First-principles data

thermal rhodium ALD on Rh(111) with CpRh(η4-butadiene) pulsed first and N2H4 second, doses: 10 Pa for 2 s then 100 Pa for 10 s, with 5 s purges; a mean-field microkinetic model on rev-vdW-DF2 (worse than guessing on published processes) (remark: this model missed its lab check; the precursor already loosens a ligand as it lands; the model has no sink for the precursor's carbon, so any that stays limits growth; self-limited growth); net Rh deposition per ALD cycle at 400 °C 1.8 atoms/nm²
amorphous In-Ga-Zn oxide (In:Ga:Zn = 5:1:6), O atom (neighbours Zn at 1.97 Å (which has 4 O), In at 2.08 Å (6 O), In at 2.08 Å (5 O); 2.38 Å from the defect) at interstitial H (charge 0; as H on metal; nearest metals Zn at 1.7 Å, Zn at 1.7 Å, In at 3.0 Å, Ga at 3.3 Å and Zn at 3.7 Å); LAK on r2SCAN geometries (remark: a learned potential made the glass; the structure isn't a minimum in HSE06; this form is never the stable one in HSE06); isotropic ¹⁷O hyperfine constant a_iso -44.7 MHz; principal ¹⁷O hyperfine coupling constant of smallest magnitude -24.9 MHz; ¹⁷O hyperfine coupling Ayy (intermediate-magnitude principal value) -25.1 MHz; largest-magnitude principal value of the ¹⁷O hyperfine tensor -84.1 MHz
La5Ni6In11 (Cmmm), r2SCAN structure, axes c < a < b; PBEsol; G/A (ballistic) across (111) 0.262 ×10¹⁵ S/m²
additional cobalt atom in the amorphous CaMgSi2O6 matrix, charge -1, Fermi level at mid-gap, mean over cells' lowest sites; HSE06 on r2SCAN geometries (remark: not checked against measurements; a learned potential made the glass); solution energy relative to a free Co atom 0.66 eV
the reaction CHCHCCHCH* → CHCHC* + C2H2* on Si-terminated NiSi2(111); harmonic transition-state theory on optB88-vdW//rev-vdW-DF2 (remark: the same calculation in rev-vdW-DF2 missed its lab check on barriers); base-10 logarithm of the forward reaction rate constant in s⁻¹ at 200 °C -4.9; base-10 logarithm of the forward reaction rate constant in s⁻¹ at 300 °C -1.7; base-10 logarithm of the forward reaction rate constant in s⁻¹ at 400 °C 0.5; log10(k_rev/s⁻¹) at 300 °C, per site at unit coverages 6.0
polar orthorhombic (Pca21) ZrO2 with Ga on 6.25% of the cation sites and compensating vacancies on 1.56% of the O sites, stress-free, one quasi-random Zr30Ga2O63 cell, uniform polarization reversal with oxygen crossing the cation planes, through Pbcm; r2SCAN (remark: not checked against measurements); ferroelectric switching barrier 137.4 meV per formula unit; total energy change on polarization reversal with the dopant configuration frozen 9.4 meV per formula unit; Psp (half the switching charge along c) 73.2 μC cm⁻²
dissociative electron capture by TiH to give Ti + H⁻ in the gas phase; PBE0-D3(BJ)//ωB97X-D3(BJ) (remark: not checked against measurements; a ground state's spin is unsure); thermochemical threshold at 0 K 1.97 eV
clean (110) surface of molybdenum in comparison with amorphous Ta2O5 bearing 4.7 OH per square nanometer, initial uptake of MoCl5 after the inhibitor pyridine (100 Pa; a full layer wherever it stays), precursor at 10 Pa; transition-state theory on r2SCAN+rVV10 (no better than guessing on published processes) (remark: this method missed its lab check on sticking probabilities; first steps on ideal surfaces, not a film's selectivity; one patch of a glass that a learned potential made; the slab has a lower form; this approach missed its lab check on selectivity; uptake on Mo(110) may be too high; uptake on Ta2O5 may be too high); log10 of the uptake selectivity for Mo(110) over Ta2O5 (ratio of rates) at 250 °C 0.0; log10 of the uptake selectivity for Mo(110) over Ta2O5 (ratio of rates) at 400 °C 0.0
the reaction Mo(cyclo[CCHCHCHCH])* → Mo* + cyclo[CCHCHCHCH]* on Si-terminated tetragonal MoSi2(112); rev-vdW-DF2 (remark: this method missed its lab check); forward activation barrier from the adsorbed reactant 3.10 eV
(2×1) oxygen-covered W(110) surface (½ ML in threefold sites), reaction aniline → C6H6N* + H* (by C-H scission, with the H going to the surface's O), 1.13 nm² cell; r2SCAN+rVV10; Bader charge on the reacting W atom in the transition state 0.36 e; Bader charge on the reacting O atom in the transition state -1.19 e; Bader charge on the reacting C atom in the transition state -0.39 e; Bader charge on the reacting H atom in the transition state 0.49 e
surface-bound CHC on the mixed Ru/Si-terminated (110) plane of RuSi with the CsCl crystal structure, 0.97 nm² cell; optB88-vdW//rev-vdW-DF2 (remark: not checked against measurements; lies above a mixture of thinner and denser layers in rev-vdW-DF2); average formation energy per adsorbed species at 8.2 per square nanometre, relative to CH4 and H2 in the gas phase 3.82 eV
glassy InGaZnO4, Ga atom (bonded to 4 O; 3.95 Å from the defect) at interstitial H (charge +1; as a hydroxyl; nearest metals Ga at 2.5 Å, Ga at 2.6 Å, In at 2.6 Å, Ga at 2.9 Å and Zn at 3.1 Å); HSE06 on r2SCAN geometries (remark: such values missed their lab check; a learned potential made the glass); ⁷¹Ga quadrupole coupling constant (C_Q) 23.4 MHz